According to LDA, ordered Ga0.5Al0.5PN2 in Pmm2, no. 25 has a volume of 11 Å³/atom.